[DFT-PBEsol] wolframite-type ScNbO4, substitutional Au impurity at the Sc site, 1 in every 4 substituted (remark: doubtful: the cell isn't fully relaxed): substitution energy = 10.78 eV